Computed values

crystal  space group  system  functional  remark  DOS within ~0.2 eV of E_F [states/eV per atom]
cubic AgInBi(110)  F4̄3m, cubic  7.2 Å thick  LDA  doubtful  0.533
cubic SrTl₃(111)  Pm3̄m, cubic  11.3 Å thick  HSE06  doubtful: the cells may differ in a second way, such as a distortion that only some of them made, so their differences needn't come from the stated change  0.693
TaNbGe  Pnma  (001) surface, 16.9 Å film  BEEF-vdW  -  0.518
tetragonal TaZn₈(110)  I4/mmm, tetragonal  11.6 Å thick  r2SCAN+rVV10+SOC  -  0.337
YAuCuSi2  -  (100) film, about 10 Å thick, with Pd for the outermost Au  HSE06  -  0.249
tetragonal LaIr₂Ga₂(100)  P4/nmm, tetragonal  8.5 Å thick  BLYP  -  0.505
ThSi2-type USi₂(100)  -  5.8 Å thick  r²SCAN  -  1.789
tetragonal Sr₂Pd₄P₃(100)  I4̄m2, tetragonal  6.3 Å thick  HSE06  -  0.340